Th3C (space group Immm) by r²SCAN -> formation enthalpy -0.17 eV per atom